Calculated properties

PBEsol predicts that Ag$_2$CdSiSeTe$_3$ (space group Cm) (remark: doubtful: it relaxed to a cell whose proportions differ from the given one's by over 8%) has a volume per atom of 29 Å³/atom.
MS1 predicts that a (110)-oriented BaSrPdAg surface (space group F$\bar{4}$3m) (10.8 Å thick) (remark: doubtful) has an electronic DOS in a window of about ±0.2 eV centered on the Fermi energy of 0.680 states/eV per atom.